* TeO2 in non-crystalline form, reaction Te-O + NH3 → Te-NH2 + H-O of one molecule with one Te-O bond, in the final state of the reaction at Te in 4-fold O coordination, cleaving a typical 1.99 Å bond to O that linked 2 Te at an angle of 123°: r2SCAN+rVV10 (remark: a learned potential made the glass; other bonds change too; the attacked bond doesn't fully break) r(Te_attacked–O_leaving) 2.16 Å, internuclear distance r between the attacked tellurium and the nitrogen of the attacking molecule 2.10 Å, distance between the attacking molecule's nitrogen and the transferring hydrogen 3.29 Å, O(leaving)–H(transferred) distance 1.04 Å